Simulation summary

Q: What does RPBE on rescaled r2SCAN geometries give for decohesion at a (100) layer of tantalum atoms substituting for titanium in cubic titanium mononitride (TiN) (Fm-3m, No. 225) (areal density of Ta 2.79 per nm² (1 every 4 planar primitive cells), neutral cell, cut across a 2.12 Å interlayer gap, mixed Ti/N termination on each face) (remark: not checked against measurements)?
A: The change in rigid work of separation per Ta atom relative to the pure crystal is -0.05 eV, the critical stress σ_c for rigid cleavage, estimated at the r²SCAN peak-stress opening is 27.2 GPa and the relative change in peak traction compared with the pure crystal, estimated at the r2SCAN peak opening is 0.8 %.

Q: What does HSE06 on r2SCAN geometries give for an O atom (bonded to 4 Zn at 1.88 to 1.99 Å) (the lower in coupling of 2 such) in amorphous In-Zn oxide (In:Zn = 1:3) (defect-free, quenched sample 6) (remark: such values missed their lab check; a learned potential made the glass)?
A: The ¹⁷O quadrupolar coupling constant C_Q is -1.52 MHz.

Q: What does r2SCAN+rVV10//rev-vdW-DF2 give for the reaction SiH3CH3* → CH3* + SiH3* on Si-terminated NbSi2(10-12) precovered with 7.8 CH3O per nm² (1.53 nm² cell) (remark: the same calculation in rev-vdW-DF2 missed its lab check on clean surfaces' barriers; the surface itself rearranges; the layer rearranges into a higher form than its reference, and a lower one may exist; only an estimate, as no saddle converged)?
A: The reverse reaction barrier with respect to separately adsorbed products is 1.61 eV and the apparent activation energy relative to the gas-phase reactant is 2.10 eV.

Task: estimate the HSE06 hybrid DFT result for the N_O–N_O center in monoclinic IGZO (InGaZnO4) (P2/m, No. 10) (Ga and Zn ordered in rows, charge +1, spin 1/2, on the O site with 2 Ga and 2 Zn at a mean 1.99 Å and the O site with 2 Ga and 2 Zn at a mean 1.99 Å, about C2h symmetry, nucleus: Ga with 3 O at 1.80 to 1.87 Å and 1 N at 1.85 Å, 1.85 Å from the atom with the most spin, mean of 2 alike) (remark: the isotropic part lacks core polarization).
Answer: isotropic hyperfine parameter a(⁶⁹Ga) -58.2 MHz and Ga-69 dipolar hyperfine constant A_dip (A∥ = A_iso + 2A_dip) 2.02 MHz

Task: estimate the r2SCAN+rVV10 result for the reaction SiH4(g) → SiH3* + H* (dissociative adsorption) at the two atoms of one dimer (bare As and bare As) on clean AlAs(001)-c(4×4)β surface (mid-block dimer, 1.28 nm² cell) (remark: not checked against measurements; other bonds change too).
Answer: relative energy of the product (non-interacting reactants taken as zero) 0.67 eV

Task: estimate the r2SCAN + T-matrix and Boltzmann transport result for the point defect P_Se in zinc(II) selenide (ZnSe) (q = -1, defect density 1×10²⁰ cm⁻³, without phonon-carrier scattering) (remark: this method missed its lab check on dopants that give free carriers; the defect's scattering is probably a little low).
Answer: lattice thermal conductivity at 300 K with defect scattering from force-constant changes only 17.0 W/mK

Q: What does r2SCAN meta-GGA give for a Zn atom (bonded to 4 O at 1.96 to 2.12 Å) in In-Ga-Zn oxide (amorphous, 2:3:1 metal atomic ratio) (pristine, quenched model 7) (remark: such values missed their lab check; a learned potential made the glass; the sign means little, as η is near 1)?
A: The ⁶⁷Zn C_Q is 25.2 MHz and the η_Q is 0.98.

Q: What does rev-vdW-DF2 give for SiHI2 adsorbed on Si-terminated tetragonal WSi2(112) precovered with 4.8 CH3 per nm² (1.24 nm² cell) (remark: the surface itself rearranges; the layer rearranges into a higher form than its reference, and a lower one may exist)?
A: The minimum adsorbate–surface Si–W distance is 2.56 Å, the shortest bond from adsorbate Si to surface Si is 2.74 Å, the longest I-Si bond length in the adsorbate is 2.55 Å and the Si–H bond distance in the adsorbate is 1.51 Å.

Task: estimate the DFT (PBEsol) result for zinc blende ZnO with Li on 8.33% of the cation sites and compensating vacancies on 4.17% of the O sites (stress-free, one quasi-random Zn44Li4O46 cell) (remark: not checked against measurements).
Answer: energy relative to the wurtzite phase 14.5 meV per formula unit

Task: estimate the B2GP-PLYP-D3(BJ)//ωB97X-D3(BJ) result for the gas-phase dissociative electron attachment e⁻ + TaO(OH)(OtBu)2 → Ta(OH)(OtBu)2 + O⁻ (remark: not checked against measurements).
Answer: thermodynamic energy threshold E_thr at 0 K 6.70 eV

Q: What does optB86b-vdW on r2SCAN geometries give for Cr diffusing interstitially in hexagonal zirconium (Zr) (P6_3/mmc, No. 194) (remark: the same calculation in r2SCAN missed its lab check)?
A: The energy of the highest transition state relative to the substitutional impurity is 0.92 eV.

Q: What does r2SCAN meta-GGA give for the Cu_i–S_O center in m-hafnium dioxide (most favourable atomic arrangement for each defect charge) (remark: not checked against measurements)?
A: The E(1+/2+) - E_VBM is 1.46 eV, the pressure coefficient of the (+2/+1) transition level relative to the valence band maximum is -25 meV/GPa and the linear pressure coefficient of E_CBM − ε(+2/+1) is 31 meV/GPa.

Q: What does HSE06 hybrid DFT give for Al on Si's site next to O on C's site in 4H-SiC (P63mc) (4H polytype, charge 0, spin 1/2, on the hexagonal site of C and the quasi-cubic site of Si, about C1 symmetry, nucleus: Si with 4 C at 1.87 to 1.89 Å, 2.9 Å from the atom with the most spin, the 2nd highest in isotropic coupling's size of 3 such)?
A: The Voronoi spin population of the atom is 0.028 electrons, the site-projected net spin of s character (PAW sphere) is 0.003 electrons, the local p-channel spin population (PAW-sphere projection) is 0.004 electrons and the atomic d spin population ρ_d (PAW sphere) is 0.006 electrons.

Q: What does r2SCAN on r2SCAN+rVV10 geometries give for a surface Al atom (bonded to F and 3 N; 1.7 Å below the adsorbate-free surface's top heavy atom; one of 3 alike) beside intact adsorbed acetylacetone (enol) on AlN(0001) slab with three F adatoms per four first-layer Al atoms (adsorbate coverage of 1.00 per nm²) (remark: the slab has an unscreened polarization field; a bond of the surface opens)?
A: The atoms-in-molecules (AIM) charge on Al in the ground state is 2.43 e, the Bader atomic charge q(Al) in the core-hole final state, hole charge counted is 2.79 e and the spread of initial-state Al 2p3/2 binding-energy shifts over like sites (maximum minus minimum) is 0.09 eV.

Task: estimate the HSE06 hybrid DFT result for the N_O–N_O center in cassiterite (stannic oxide) (charge 0, spin 1, about C2h symmetry, nucleus: O with 3 Sn at 2.04 to 2.08 Å, 2.66 Å from the atom with the most spin, mean of 2 alike).
Answer: Fermi contact hyperfine coupling a_iso of ¹⁷O 2.86 MHz, anisotropic part b of the ¹⁷O hyperfine interaction (A∥ = a_iso + 2b) -0.59 MHz, C_Q(¹⁷O) 6.26 MHz, quadrupolar asymmetry parameter η_Q 0.07, Voronoi spin population of the atom 0.000 electrons and site-projected net spin of s character (PAW sphere) -0.001 electrons

Q: What does harmonic transition-state theory on rev-vdW-DF2 give for CH3CH2I* → CH3CHI* + H* on Rh(111) precovered with 3.0 CH2CHCH2/nm² (surface cell area 1.01 nm²) (remark: this method missed its lab check on clean surfaces' barriers; the barrier may be too high, as the path starts above the reactants' lowest state; any barrier to entering the layer is left out)?
A: The log10 of the reactive sticking probability at 300 °C, assuming no blocking by the layer is -3.1.

Q: What does BEEF-vdW on rev-vdW-DF2 geometries give for an ordered monolayer of the carboxylic acid C12H22O2 (R-COOH → RCOO* + ½ H2, R = undec-10-enyl) on bare Ag(111) substrate (5.56 × 10¹⁴ molecules/cm², 2 per cell) (remark: this kind of calculation missed its lab check; such changes were mostly too negative)?
A: The work function change upon coating is 0.30 eV.

Task: estimate the DFT-LDA result for ZrO2:(Sc,W) in the polar Pca2₁ phase, on 12.5% and 6.25% of cation sites respectively (unstressed, one Zr26Sc4W2O64 special quasi-random structure, single-domain, long axis labelled 1, positive 3 along the polarization relative to the fluorite parent phase) (remark: not checked against measurements).
Answer: stiffness matrix element C44 83 GPa, stiffness matrix element C55 85 GPa and stiffness matrix element C66 120 GPa

Task: estimate the LAK ΔSCF on r2SCAN geometries result for an O atom (neighbours In at 2.13 Å (which has 6 O), In at 2.13 Å (6 O), In at 2.14 Å (5 O), In at 2.45 Å (6 O)) in amorphous InGaO_x (In/Ga = 2/1) (pristine, quenched model 7) (remark: not checked against measurements; a learned potential made the glass).
Answer: O 1s chemical shift in binding energy, referenced to the average of all O sites in the defect-free film -0.07 eV

Task: estimate the HSE06 hybrid DFT result for the point defect Cu_Ga in gallium antimonide (GaSb) (most favourable atomic arrangement for each defect charge) (remark: not checked against measurements).
Answer: ΔV_rel (q = -1, E_F = E_V) -7.9 Å³, relaxation volume in charge state -1 with the Fermi level at the conduction band minimum -32.5 Å³, ∂E^f/∂ε_biax, (001) plane, tensile ε > 0, q = -1, E_F = VBM 31 meV/%, dE_f/dε for uniaxial stress ∥ [110] (ε > 0 in tension, q = -1, E_F = E_VBM, min. over orientations) -7 meV/% and max. dE_f/dε over orientations (uniaxial stress ∥ [110], tensile ε > 0, q = -1, E_F = E_VBM) 37 meV/%

Task: estimate the PBEsol on HSE06 geometries result for F on O's site next to Ge on La's site in hexagonal La2O3 (P-3m1) (charge -1, spin 1/2, on the O site with 4 La at a mean 2.39 Å, about C1 symmetry, nucleus: La with 7 O at 2.35 to 2.81 Å, 3.9 Å from the atom with the most spin) (remark: this charge is never the stable one).
Answer: Voronoi spin population of the atom 0.008 electrons

Q: What does r2SCAN meta-GGA give for cubic cobalt disilicide (CoSi2) (Fm-3m, No. 225) (C1 fluorite lattice, fully relaxed shear along [1-10] on the (111) plane)?
A: The shear-induced dilatation at 1.4% shear strain is 0.0 %, the shear-induced dilatation at 3.5% shear strain is 0.0 %, the shear-induced dilatation at 7% shear strain is 0.1 % and the shear-induced dilatation at 10.5% shear strain is 0.2 %.

Task: estimate the DFT (PBEsol) result for In at the coincidence boundary between Mo (110) and TiN (001) (1 solute per 0.84 nm², 12:10 surface unit cell match, twist angle 26.2°, TiN strain -1.9% and -4.1%) (remark: not checked against measurements; an idealized interface, with no sites tried inside the TiN).
Answer: solute binding energy at the most stable site relative to a substitutional site in bulk Mo, negative if bound -0.55 eV

Task: estimate the HSE06 hybrid DFT result for Cl on Si's site in diamond cubic Si (Fd-3m) (charge 0, spin 1/2, about C1 symmetry, nucleus: Si with 4 Si at 2.35 to 2.36 Å, 3.63 Å from the atom with the most spin) (remark: may be spin-contaminated).
Answer: Voronoi spin population of the atom 0.035 electrons, site-projected net spin of s character (PAW sphere) 0.005 electrons, local p-channel spin population (PAW-sphere projection) 0.008 electrons and atomic d spin population ρ_d (PAW sphere) 0.002 electrons

Task: estimate the r2SCAN meta-GGA result for an In atom (with a share of the trapped electrons; neighbours O at 2.10, 2.19, 2.21, 2.34 and 2.50 Å; nearest metal In at 2.74 Å; 2.72 Å from the defect) at interstitial H (charge -1; as a hydroxyl; nearest metals In at 2.6 Å, In at 2.7 Å, In at 2.7 Å, In at 3.0 Å and In at 3.1 Å) in In-Ga-Zn oxide (amorphous, 4:1:1 metal atomic ratio) (remark: a learned potential made the glass; it may ionize in a larger cell; metals trap two of the electrons, and in HSE06 such forms are almost never as stable as charge +1).
Answer: change in atomic-sphere s occupancy Δn_s (same atom, with the defect minus without) 0.08

Q: What does r2SCAN-D4//ωB97X-D3(BJ) give for the loss of NCO from V(NCO)4 to give V(NCO)3 in the gas phase (remark: not checked against measurements; a structure keeps a stray imaginary mode)?
A: The bond strength (BDE, 0 K) is 3.64 eV.

Task: estimate the HSE06 hybrid DFT result for K on the Zn site in ZnO (charge 0, spin 1/2, about Cs symmetry, nucleus: Zn with 4 O at 1.93 to 2.04 Å, 2.04 Å from the atom with the most spin, mean of 2 alike) (remark: the isotropic part lacks core polarization).
Answer: ⁶⁷Zn A-tensor principal value closest to zero -13.9 MHz, intermediate-magnitude principal value of the ⁶⁷Zn hyperfine tensor -15.8 MHz and ⁶⁷Zn HFC tensor eigenvalue of greatest magnitude -18.0 MHz

Task: estimate the r2SCAN+rVV10 result for zb-ZnS:Mg with Mg on 4.17% of cation sites (zero external stress, random alloy modelled by one Zn46Mg2S48 SQS) (remark: not checked against measurements).
Answer: a lattice parameter 5.381 Å

Task: estimate the DD-RSH-CAM result for the point defect Mo_Zn in cubic MgZn7Se8 (F-43m, No. 216) (ordered alloy, Wyckoff position 4b, coordinated by 4 Se at an average distance of 2.47 Å) (remark: less sure for a partly filled d or f shell).
Answer: E(1+/2+) - E_VBM 1.04 eV and E_CBM - E(1+/2+) 2.17 eV

Q: What does harmonic transition-state theory on RPBE//rev-vdW-DF2 give for the reaction Ta(CH3)3Cl2* → Ta(CH3)3Cl* + Cl* on Si-terminated TaSi2(10-12) precovered with 3.9 N(CH3)2 per nm² (1.53 nm² cell) (remark: may be too fast, as any rise to the separated fragments isn't counted)?
A: The log10 of the reactive sticking probability at 300 °C, assuming no blocking by the layer is -28.1.

Q: What does r2SCAN ΔSCF on r2SCAN+rVV10 geometries give for a Mo atom (bonded to 5 Cl, and to O of the surface) of intact adsorbed MoCl5 on Ir(111)-(2×2)-O (θ = 1/4, fcc sites) (adsorbate coverage of 0.98 per nm²) (remark: not checked against measurements; may be in another magnetic state; at best metastable, as a reacted form is lower; a bond of the surface opens; less sure for a transition metal in a compound)?
A: The Mo 3d5/2 core-level shift vs. Mo bonded to 6 C in gaseous molybdenum hexacarbonyl (adsorbate-free surface work function added) is 0.27 eV, the initial-state part of the Mo 3d5/2 shift (relative to Mo bonded to 6 C in gaseous hexacarbonylmolybdenum, after adding the adsorbate-free surface's work function) is 3.87 eV and the final-state (screening) part of the Mo 3d5/2 shift (relative to Mo bonded to 6 C in gaseous hexacarbonylmolybdenum, after adding the adsorbate-free surface's work function) is -3.60 eV.

Task: estimate the r2SCAN meta-GGA result for an isolated [001] wire in vacuum, 0.95 nm in diameter, of orthorhombic platinum silicide (PtSi) (Pnma, No. 62) (wire stoichiometry Pt14Si14, 28 atoms in the 1D unit cell) (remark: not checked against measurements; partly reconstructed from the ideal cut).
Answer: energy per atom relative to the bulk crystal at 0 K 0.684 eV atom⁻¹ and energy relative to bulk, normalised to the nominal surface area (T = 0 K) 1.72 J m-2